Computed values

Crystal, Symmetry, System, Method, Result
Sr2ThO4, Pbam, compare: mixture, DFT-PBE, electronic band gap at the PBE level 3.46 eV
cubic YBaKF₆, #216, -, DFT-HSE06, calculated VBM–CBM gap 8.12 eV